With DFT-r2SCAN, we obtain for rhombohedral Sr2MgPtO6 (space group R-3) an average phonon frequency of 315 1/cm, a Debye temperature from the mean phonon frequency of 604 K, a largest phonon DOS gap of 128 1/cm, a zero-point energy of 58.6 meV/atom and a constant-volume specific heat capacity at 298 K of 0.408 kJ/(kg K).
Calculations on orthorhombic La2BiInO7 (space group Imma) with DFT-r2SCAN yield a first moment of the normalized lanthanum partial phonon density of states of 131 1/cm, a first moment of the normalized bismuth partial phonon density of states of 161 1/cm, a first moment of the normalized indium partial phonon density of states of 169 1/cm and a first moment of the normalized oxygen partial phonon density of states of 379 1/cm.
Calculations on 2H-LaBr2 (space group P63/mmc) with r2SCAN+rVV10 yield a first moment of the normalized lanthanum partial phonon density of states of 111 1/cm and a first moment of the normalized bromine partial phonon density of states of 105 1/cm.
Calculations on rhombohedral K2Hf3OF12 (space group R-3m) with DFT-r2SCAN yield a first moment of the normalized potassium partial phonon density of states of 119 1/cm, a first moment of the normalized hafnium partial phonon density of states of 174 1/cm, a first moment of the normalized oxygen partial phonon density of states of 528 1/cm and a first moment of the normalized fluorine partial phonon density of states of 316 1/cm.
Calculations on monoclinic AgGeSiP3 (space group Cm) with DFT-r2SCAN yield an average phonon frequency of 253 1/cm, a Debye temperature from the mean phonon frequency of 485 K, a largest phonon DOS gap of 30 1/cm, a zero-point energy of 47.0 meV/atom and a constant-volume specific heat capacity at 298 K of 0.428 kJ/(kg K).
Calculations on monoclinic Na2ZnO2 (space group P21/c) with DFT-r2SCAN yield a first moment of the normalized sodium partial phonon density of states of 202 1/cm, a first moment of the normalized zinc partial phonon density of states of 188 1/cm and a first moment of the normalized oxygen partial phonon density of states of 363 1/cm.
With r2SCAN+rVV10, we obtain for MnZrTe3 (space group P21/m) a first moment of the normalized manganese partial phonon density of states of 126 1/cm, a first moment of the normalized zirconium partial phonon density of states of 154 1/cm and a first moment of the normalized tellurium partial phonon density of states of 109 1/cm.
Calculations on monoclinic Cs3Sr2UTe6 (space group C2/m) with r2SCAN+rVV10 yield an average phonon frequency of 83 1/cm, a Debye temperature from the mean phonon frequency of 159 K, a largest phonon DOS gap of 6 1/cm, a zero-point energy of 15.4 meV/atom and a constant-volume specific heat capacity at 298 K of 0.187 kJ/(kg K).
Calculations on cubic RbY3F10 (space group Fm-3m) with DFT-r2SCAN yield a first moment of the normalized rubidium partial phonon density of states of 88 1/cm, a first moment of the normalized yttrium partial phonon density of states of 205 1/cm and a first moment of the normalized fluorine partial phonon density of states of 281 1/cm.
With r2SCAN+rVV10, we obtain for 2H-TaSe2 (space group P63/mmc) a first moment of the normalized tantalum partial phonon density of states of 133 1/cm.
With DFT-r2SCAN, we obtain for orthorhombic CuAlTiS4 (space group Imma) an average phonon frequency of 234 1/cm, a Debye temperature from the mean phonon frequency of 448 K, a largest phonon DOS gap of 0 1/cm, a zero-point energy of 43.4 meV/atom and a constant-volume specific heat capacity at 298 K of 0.581 kJ/(kg K).
Calculations on CHKN2 (space group P212121) with r2SCAN+rVV10 yield a first moment of the normalized potassium partial phonon density of states of 121 1/cm, a first moment of the normalized carbon partial phonon density of states of 842 1/cm, a first moment of the normalized nitrogen partial phonon density of states of 526 1/cm and a first moment of the normalized hydrogen partial phonon density of states of 1596 1/cm.